DFT results

Mg6AlB3S12 in Pm / GGA-PBE / formation energy referenced to the Pnnm phases of Mg3B2S6 and Mg3Al2S6 8.887 meV per atom